Q: What does r2SCAN meta-GGA give for tetragonal Fe2BeB2 in #127?
A: The heat of formation is -0.30 eV per atom.

Q: What does rev-vdW-DF2 give for triclinic AgGa6Br6Cl5 in #1?
A: The density is 3.73 g cm⁻³ and the decomposition energy ΔE_d (compound minus competing phases) is 61 meV per atom.